Simulation summary

LDA predicts that Zn5HgTe6 [P1] has a calculated band gap of 0.00 eV.